{"compound": "Co2 Pt2 Sn1 U1", "space_group": "P-4m2", "system": "superlattice, 2/2 stacking", "method": "PBEsol+SOC", "remark": "doubtful", "calculated bandgap [eV]": 0.0}
{"compound": "ordered Cs1.5Rb0.5KBi", "space_group": "P3m1", "method": "HSE06", "calculated bandgap [eV]": 0.4}
{"compound": "B1 C1 W1", "space_group": "P2/m", "system": "superlattice, 1/1 stacking", "method": "r²SCAN", "density of states N(E) averaged over approximately E_F ± 0.4 eV [states/eV per atom]": 0.289}
{"compound": "Fe2CoGe", "space_group": "F-43m", "method": "OFR2", "reflectance at 589 nm [%]": 64.66, "index of refraction at 589 nm": 2.803, "k at 589 nm": 4.155, "index of refraction at 193 nm": 2.177, "k at 193 nm": 2.026}